First-principles data

GGA-PBEsol gives a neutral vacant selenium site (Vac(Se)) (site 1 of 4) in a sheet of ordered In0.875Ga0.125Se (32-atom cell) (remark: doubtful) an electron affinity of 4.73 eV.

r²SCAN gives indium-site silver (Ag(In)) in Ca2Zn2In (space group P4/mbm) (1 in 6) a lattice constant a of 7.617 Å, a lattice constant c of 4.162 Å, a mean distance from the doped site to its 4 nearest neighbours of 3.004 Å and a change in volume per atom of -0.620 %.

SevenNet-0 (machine-learned potential) gives iron-site osmium (Os(Fe)) in V4FeGe3 (space group C2/c) (1 in 4) a substitution energy of 0.35 eV.

r²SCAN gives a neutral Pt vacancy in Y3Pt4Ge4 (space group C2/m) (33-atom cell, from the pure elements) a formation energy of 1.82 eV.

GGA-PBEsol gives uranium arsenide (UAs) (space group Fm-3m) a density of states within about 0.2 eV of the Fermi level of 2.972 states/eV per atom, a mean Fermi velocity of 1.223 10⁵ m/s, a spin polarisation near the Fermi level of 71.11 % and a largest spin moment on one atom of 1.843 μB. Experimentally, UAs (Fm-3m) has an ordered moment of 1.93 μB (rock-salt, for U, antiferromagnetic phase between 66 and 128 K, neutron diffraction).

r²SCAN predicts that a (10-10)-oriented surface of MoCr2 (space group P63/mmc) (4.1 Å film) has a density of states within about 0.2 eV of the Fermi level of 1.254 states/eV per atom.

LDA predicts that Cu2HfSe2Te (space group P-1) has a calculated gap between filled and empty levels of 0.188 eV.

PET-OMat-S (machine-learned potential) predicts that a neutral strontium-on-lead antisite defect (Sr(Pb)) in Sr3PbTe4 (space group P4/mmm) (32-atom cell, from the pure elements) has a formation energy of -2.66 eV.

LDA gives a (100)-oriented surface of CrB-type scandium monosilicide (9.9 Å film) a density of states within about 0.2 eV of the Fermi level of 0.849 states/eV per atom.

rMS-RPBEl predicts that the (111) surface of Pd3Ag (space group Pm-3m) (4.5 Å film) has a work function of 4.84 eV.

DSH+SOC gives the neutral tellurium self-interstitial (Te(i)) in SrPbTeO6 (space group P312) (27-atom cell) a calculated widest gap near the Fermi level of 3.934 eV and a calculated gap between filled and empty levels of 3.934 eV.

DSH gives lead-site tin (Sn(Pb)) (6-fold site) in lead(II) sulfide (PbS) (space group P21/m) (1 in 16) a calculated widest gap near the Fermi level of 1.654 eV and a calculated gap between filled and empty levels of 1.654 eV. As measured, undoped PbS (cubic, Fm-3m) has a band gap of 0.41 eV (298 K).

r²SCAN gives a neutral vacant tin site (Vac(Sn)) (next to 2 Sn) in Sr3AuSn3 (space group P-1) (28-atom cell) a density of states within about 0.4 eV of the Fermi level of 0.357 states/eV per atom.

BLYP predicts that a neutral vacant sulfur site (Vac(S)) (next to 3 Mg and 3 Sr) in Sr2MgS3 (space group P-3m1) (24-atom cell, from the pure elements) (remark: doubtful: it includes the strain energy of another functional's geometry) has a formation energy of 4.56 eV.

r²SCAN gives nitrogen-site oxygen (O(N)) (site 2 of 4) in MgAl6HfN8 (space group C2/m) (1 in 16) (remark: doubtful) a substitution energy of -1.80 eV.

LDA gives silicon-site tungsten (W(Si)) in davemaoite (calcium metasilicate) (space group Pm-3m) (1 in 8) a calculated widest gap near the Fermi level of 2.798 eV and a calculated gap between filled and empty levels of 0.000 eV.

HISS gives a sheet of Ge8S3Se3Te2 (space group Cm) (1 layer) a calculated smallest direct gap of 1.896 eV.

GGA-PBEsol predicts that zinc-site beryllium (Be(Zn)) in LiNbO3-type zinc metatitanate (space group R3c) (1 in 8) has a substitution energy of -1.62 eV.

HSE predicts that SrInGaO4 (space group Imma) has a bulk modulus of 140 GPa.

PET-OMat-S (machine-learned potential) predicts that Mg4PdZn2 (space group R-3m) has a shear modulus (Hill average) of 24.36 GPa, a Young's modulus (Hill average) of 63.07 GPa, an elastic constant C11 of 91.07 GPa, an elastic constant C12 of 47.37 GPa, an elastic constant C13 of 22.28 GPa and an elastic constant C33 of 95.60 GPa.

Hartree-Fock predicts that Al2SnI4Br2 (space group P1) (remark: doubtful: it includes the strain energy of another functional's geometry) has an energy of mixing from Al2SnI6 and Al2SnBr6 in the R3 structure of -9.374 meV/atom.

GGA-PBEsol predicts that a neutral vacant iron site (Vac(Fe)) in TiFe2Al (space group P4/mmm) (32-atom cell, from the pure elements) has a formation energy of 1.83 eV.

HSEsol gives a (010)-oriented surface of monocalcium aluminate (CaAl2O4) (space group P21/m) (9.4 Å film) an ionization energy of 6.41 eV.

GAM predicts that Ru2Al3 (space group I4/mmm) has a density of states within about 0.4 eV of the Fermi level of 0.392 states/eV per atom.